DFT results

Formula	Symmetry	System	Method	Remark	Result
IrCo(0 0 1)	I4₁/amd, no. 141	t_film = 5.6 Å	r2SCAN	-	total magnetic moment per atom 1.30 μ_B/atom
RaMn₂Bi₂	I4/mmm, no. 139	neutral point defect V_{Ra}, 25-atom host supercell, chemical potentials taken from the elemental phases	PBEsol	-	defect formation energy 2.85 eV
ordered ZnGa₁.₅Al₀.₅In	C2/m, no. 12	-	PBEsol	-	near-Fermi-level density of states (DOS, window half-width ≈ 0.4 eV) 0.359 states/eV per atom
Ti₃Pt₂PdZnIn₂	Amm2, no. 38	neutral point defect Cᵢ, 27-atom host supercell, chemical potentials taken from the elemental phases	r²SCAN+D3(BJ)-ATM+SOC	doubtful: it includes the strain energy of another functional's geometry	defect formation energy 0.97 eV
Y₂Sc₂CSb₂	I4/mmm, no. 139	neutral point defect Sb_{Y}, 35 atoms/cell	r²SCAN+SOC	-	near-Fermi-level density of states (DOS, window half-width ≈ 0.4 eV) 0.659 states/eV per atom
LaZn₂As₂	P3̄m1, no. 164	-	r2SCAN	-	ΔH_f -0.81 eV per atom
cubic antiperovskite Ca₃GeO	-	point defect Se_{O}, 1/8 substitution	WC	-	calculated occupied-unoccupied gap 0.000 eV
Ni₇Au₂	P3̄1m, no. 162	neutral point defect V_{Au}, Au-rich environment, 27 atoms per supercell	PBEsol	-	defect formation energy 0.52 eV
ordered RhGe₀.₇₅Si₀.₂₅	Pm, no. 6	point defect As_{Ge} (site 3 of 3), 1/12 substitution	MACE-MPA-0 (machine-learned potential)	-	substitution energy E_sub 0.23 eV
Rb4OBr2	I4/mmm	(001) surface, 8.5 Å film	optPBE-vdW	-	E_vac − E_VBM 2.56 eV
bismuth oxyselenide	C2/c, no. 15	-	HSE06	-	separation of the closest pair of atoms 2.151 angstrom
Ag₂HgGeTe₄	I4̄2m, no. 121	-	HSE12s	-	calculated band gap 0.27 eV